First-principles data

clean GaN(11-20), reaction AlCl3(g) → AlCl2* + Cl* (dissociative adsorption; AlCl2 goes to the N atom and Cl to the Ga atom) at two bonded surface atoms (bare Ga and bare N), 1.14 nm² cell by HSE06-D3(BJ)//r²SCAN+rVV10 (remark: its k-points omit Γ, so the gap may be too wide) -> theoretical thin-slab Eg including surface states prior to reaction 3.94 eV, highest occupied level of the slab relative to the vacuum level before the reaction -6.65 eV, lowest unoccupied energy level of the starting slab with respect to vacuum -2.70 eV, theoretical E_LUMO − E_HOMO of the thin slab in the TS configuration (surface states counted) 3.59 eV, theoretical thin-slab Eg including surface states in the adsorbed-product state 3.52 eV
TiN(001)/a-ZrO2/TiN(001) stack with 5.2 extra O atoms per nm², O atom (bonded to 3 Zr at 2.02 to 2.16 Å; 3.9 Å into the amorphous ZrO2 from the electrode's outer plane) in a stack by PBEsol ΔSCF on r²SCAN geometries (remark: atoms' shifts narrowly missed their lab check; one small model of the interface; the shift's zero is unsure by a few tenths of an eV) -> O 1s CLS vs. mean BE in a-ZrO2 at 3–5.5 Å from the metal -0.07 eV, O 1s binding energy shift due to initial-state effects, relative to the mean over O atoms in the amorphous ZrO2 lying 3 to 5.5 Å from the metal -0.17 eV, total minus initial-state O 1s core-level shift (both relative to the mean line in amorphous ZrO2 at 3 to 5.5 Å from the metal) 0.10 eV